Simulation summary

MoWSi2C4 [No. 156] was studied in r2SCAN meta-GGA (remark: without LO-TO splitting), where its highest Γ-point phonon frequency equals 821 cm^-1.
Within GFN1-xTB (tight binding), Zr2S [No. 194] (-0.75% [0001] uniaxial strain) (remark: without LO-TO splitting) is found to have a highest Γ-point phonon frequency of 162 cm^-1.